Computed values

With binary-encounter-Bethe (BEB) theory on Hartree-Fock orbitals with an ωB97M-V threshold, we obtain for gaseous LaH(vinyl)2 (name: hydridodivinyllanthanum) (remark: not checked against measurements; Hartree-Fock's electronic state may differ from DFT's) a total electron ionization cross section at 70 eV of 16.4 Å², a total electron ionization cross section at 100 eV of 15.6 Å², a total electron ionization cross section at 200 eV of 12.0 Å², a total electron ionization cross section at 500 eV of 6.85 Å² and a total electron ionization cross section at 1000 eV of 4.11 Å².
Calculations on gaseous InH2(OMe) (name: dihydrido(methoxo)indium) with binary-encounter-Bethe (BEB) theory on Hartree-Fock orbitals with an ωB97M-V threshold (remark: not checked against measurements) yield a total electron ionization cross section at 70 eV of 9.58 Å², a total electron ionization cross section at 100 eV of 9.48 Å², a total electron ionization cross section at 200 eV of 7.84 Å², a total electron ionization cross section at 500 eV of 4.81 Å² and a total electron ionization cross section at 1000 eV of 2.99 Å².
With binary-encounter-Bethe (BEB) theory on Hartree-Fock orbitals with an ωB97M-V threshold, we obtain for gaseous GeHBr (name: bromogermylene) (remark: not checked against measurements) a total electron ionization cross section at 70 eV of 8.27 Å², a total electron ionization cross section at 100 eV of 7.57 Å², a total electron ionization cross section at 200 eV of 5.50 Å², a total electron ionization cross section at 500 eV of 3.01 Å² and a total electron ionization cross section at 1000 eV of 1.77 Å².
With binary-encounter-Bethe (BEB) theory on Hartree-Fock orbitals with an ωB97M-V threshold, we obtain for gaseous MoOFCl (name: chlorofluorooxomolybdenum) (remark: not checked against measurements; Hartree-Fock's electronic state may differ from DFT's) a total electron ionization cross section at 70 eV of 8.69 Å², a total electron ionization cross section at 100 eV of 8.83 Å², a total electron ionization cross section at 200 eV of 7.50 Å², a total electron ionization cross section at 500 eV of 4.66 Å² and a total electron ionization cross section at 1000 eV of 2.90 Å².